LaRuSn, (001) film, about 10 Å thick (on the ordered crystal's own axes), with Y for the outermost La by r²SCAN → D(E) averaged from about 0.2 eV below to about 0.2 eV above EF 0.624 states/eV per atom
SrCaAu2Ga2 (space group P-3m1), (11-20) surface, 6.8 Å film by r²SCAN+SOC → D(E) averaged from about 0.2 eV below to about 0.2 eV above EF 0.670 states/eV per atom
Zn3In, (001) film, about 8 Å thick by PBEsol → D(E) averaged from about 0.2 eV below to about 0.2 eV above EF 0.329 states/eV per atom
Pd3CuZn (space group Cmcm) by GAM (remark: doubtful) → D(E) averaged from about 0.2 eV below to about 0.2 eV above EF 0.373 states/eV per atom